Crystal & Functional & Remark & Energy relative to the Ima2 structure [meV/atom] \\
\hline
rutile-type O$_{2}$Si & LDA & doubtful: it includes the strain energy of another functional's geometry & -9.16 \\